crystal	symmetry	system	theory	remark	result
p(2×2) buckled-dimer reconstruction of clean Si(100)	-	band of the twist of CH2 bonded to C and N (mixed with the wag of CH2 bonded to C and N; 4 modes per cell) at the reacting site after the step Hf(NEtMe)4 → Hf(NEtMe)3* + NEtMe*, A_cell = 1.2 nm²	r²SCAN+rVV10	the product may have lower forms	relative contribution of the named vibration to the band 57 %
IGZO	No. 10	tin-fluorine pair (Sn_Ga–F_i), Ga and Zn ordered in rows, charge +1, spin 1/2, about Cs symmetry, nucleus: Zn with 4 O at 1.96 to 1.99 Å, 3.53 Å from the atom with the most spin, mean of 2 alike	PBEsol on HSE06 geometries	-	⁶⁷Zn quadrupolar coupling constant C_Q 8.40 MHz; site spin magnetisation (Voronoi-cell integration) 0.012 electrons
Si-Si bond cleavage in Si(SiH3)2(OH)-SiH3 (a cluster model of silicon) by NH2O⁻ in aqueous solution	-	with 3 extra explicit water molecules and 1 M etchant, via an associative route	ωB97M-V/SMD//B3LYP-D4	this method missed its lab check	electronic energy of the post-reaction complex with respect to the separated reactants -156.8 kJ mol⁻¹
solid Ga(C9H11F6N2O)(Me)2 (C9H11F6N2O has SMILES CN(C)CCN=C(C=C([O-])C(F)(F)F)C(F)(F)F)	-	molecular lattice, sp. gr. P21/c, primitive-cell Z = 4, hypothetical packing borrowed from the In congener, ordered version of a disordered structure	rev-vdW-DF2	-	mean bond length ⟨d(Ga–O)⟩ 2.195 Å; mean bond length ⟨d(Ga–N)⟩ 2.205 Å; mean bond length ⟨d(Ga–C)⟩ 1.979 Å; minimum intermolecular F–H distance 2.31 Å; minimum intermolecular F–C distance 2.99 Å; minimum intermolecular O–H distance 2.54 Å